crystal, case, functional, remark, principal ¹³C hyperfine value (smallest in size) [MHz], principal ¹³C hyperfine value (middle in size) [MHz], principal ¹³C hyperfine value (largest in size) [MHz], core-polarization part of the isotropic ¹³C hyperfine coupling [MHz]
4H-silicon carbide, "defect pair of a substitutional boron impurity at the carbon site and a substitutional fluorine impurity at the carbon site (B_C–F_C), 4H polytype, charge +1, spin 1/2, on the quasi-cubic site of C and the quasi-cubic site of C, about C1 symmetry, nucleus: C with 4 Si at 1.84 to 1.89 Å, 1.84 Å from the atom with the most spin", HSE06, this charge is never the stable one, 4.66, 5.14, 14.6, -2.32